Calculated properties

According to HSE03, BaGeAs in P-6m2, No. 187 (remark: doubtful) has a D(E) averaged from about 0.2 eV below to about 0.2 eV above E_F of 0.358 states/eV per atom and an average band velocity magnitude at E_F of 7.724 10⁵ m/s.
At the HISS+SOC level, CaTaO3 in P4/mbm shows a mean atomic volume of 12.2 Å³/atom.
At the r2SCAN meta-GGA level, Ca2HfTaN4 in P2/m shows a lattice parameter along the a axis of 5.576 Å, a lattice parameter b of 3.217 Å, a lattice parameter c of 5.854 Å, a density of 8.260 g/cm³, a mean NN distance of 2.244 Å and a β (conventional cell) of 108.4 deg.
According to DFT (PBEsol), AlSc2N3 in Immm, No. 71 has a mean atomic volume of 10.3 Å³/atom.
According to r2SCAN meta-GGA, Ag5Pt in P2/m, No. 10 has a mean atomic volume of 16.8 Å³/atom.
At the DFT-LDA level, GaPOSe3 in P1, No. 1 shows a mean atomic volume of 22.3 Å³/atom.
According to PET-OMat-S (machine-learned potential), LiNaAlGaS4 in I-4 has a mean atomic volume of 22.1 Å³/atom.
According to AM05, Zn2Ru4NbGe in P4/mmm, No. 123 has a D(E) averaged from about 0.2 eV below to about 0.2 eV above E_F of 0.800 states/eV per atom.